Calculations on Zr₅Al₃N (P6₃/mcm, hexagonal) with r2SCAN yield an ε″ (interband, 0.5 eV) of 54, an ε″ (interband, 0.75 eV) of 37, an ε″ (interband, 1 eV) of 28, an ε″ (interband, 1.25 eV) of 29, an ε″ (interband, 1.5 eV) of 27 and an ε″ (interband, 2 eV) of 19.
Calculations on CsPbFe₂Cl₈ (P1̄, triclinic) with r2SCAN+U+rVV10 yield a net magnetization of 0.75 μ_B/atom.
With r2SCAN+rVV10, we obtain for Sr2CaPbSe4 (P2/m) a density of states effective mass for electrons of 0.64 mₑ, an effective density of states in the conduction band at 300 K of 1.3e+19 per cm³, an energy separation between the two lowest conduction bands of 0.02 eV, a hole effective mass of 0.84 mₑ, a density-of-states mass m_d* for holes of 0.95 mₑ and an effective density of states at the valence band edge at 300 K of 2.3e+19 per cm³.
Calculations on ScHfSnC (P6₃mc, hexagonal) with r2SCAN yield an ε″ (interband, 0.5 eV) of 52, an ε″ (interband, 0.75 eV) of 39, an ε″ (interband, 1 eV) of 29, an ε″ (interband, 1.25 eV) of 22, an ε″ (interband, 1.5 eV) of 18 and an ε″ (interband, 2 eV) of 19.
Calculations on K₄Ag₃O₆ (C2/m, monoclinic) with r2SCAN yield a conduction-band effective mass of 9.50 mₑ.
Calculations on ZrIrSn (P6̄2c, hexagonal) with r2SCAN (remark: metallic, and in good metals electrons carry most of the heat) yield a Pugh's ratio B/G of 2.19, a longitudinal sound velocity v_L of 4.85 km/s, a speed of sound (transverse waves) of 2.58 km/s, a mean sound speed of 2.89 km/s, a T_D of 321 K and a minimum lattice thermal conductivity of 0.78 W/(m K).
Calculations on V₂W₃ (P1̄, triclinic) with r2SCAN yield a formation energy of -0.09 eV/atom.
Calculations on Rb3Sm2TmTe6 (C2/m) with r2SCAN+rVV10 yield a ΔE(VB1–VB2) of 0.00 eV.
Calculations on K₂RaAm₂O₇ (I4/mmm, tetragonal) with r2SCAN yield a net magnetization of 0.00 μ_B/atom.
Calculations on Rb₃Nd(BO₃)₂ (P3̄m1, trigonal) with r2SCAN shifted to the HSE06 gap yield a refractive index at 589 nm (E ⊥ c) of 1.68 and a refractive index n_c at 589 nm of 1.64.
Calculations on Fe₁₅O₁₆ (P1, triclinic) with r2SCAN+U yield a second-order elastic constant C44 of 59.6 GPa, a second-order elastic constant C55 of 58.3 GPa, a second-order elastic constant C66 of 47.7 GPa, a second-order elastic constant C14 of -4.3 GPa, a second-order elastic constant C15 of -2.0 GPa and a second-order elastic constant C16 of -7.2 GPa.
Calculations on C₂H₁₄N₂O₁₆P₄Sc₂ (P2/c, monoclinic) with r2SCAN+rVV10 yield a calculated E_g^dir of 5.73 eV.
Calculations on AgIn₅Te₄Se₄ (P4̄2m, tetragonal) with r2SCAN+rVV10 yield a density of states effective mass for electrons of 0.11 mₑ, an effective density of states in the conduction band at 300 K of 9.4e+17 per cm³, an energy separation between the two lowest conduction bands of 0.89 eV, a hole effective mass of 0.89 mₑ, a density-of-states mass m_d* for holes of 3.5 mₑ and an effective density of states at the valence band edge at 300 K of 1.6e+20 per cm³.
With r2SCAN, we obtain for KCu₂AsS₃ (P1̄, triclinic) a ΔE(VB1–VB2) of 0.09 eV.
Calculations on K₃La₂PuS₆ (C2/m, monoclinic) with r2SCAN+rVV10 yield an effective electron mass along a* of 17 mₑ and a m_e*[010] of 38 mₑ.
With r2SCAN, we obtain for C₁₁H₁₁N₅O₅ (P1̄, triclinic) a r²SCAN energy gap without spin-orbit interaction of 1.31 eV.